{"formula": "Sn2Ge2Se5S3", "case": "sheet, +1.2% biaxial strain in its plane", "xc": "GGA-PBEsol", "calculated smallest direct gap [eV]": 0.482}
{"formula": "Cs2NaAlF6", "sg": "Fm-3m, #225", "xc": "HSE", "calculated smallest direct gap [eV]": 9.837}
{"formula": "In4Ga3AlN8", "sg": "P-4, #81", "xc": "HSE06@PBE", "calculated smallest direct gap [eV]": 1.621}
{"formula": "CdHgS2", "sg": "P-6m2", "xc": "DFT-LDA", "remark": "doubtful: the gap is so narrow that the bands may be crossed or inverted", "calculated smallest direct gap [eV]": 0.057}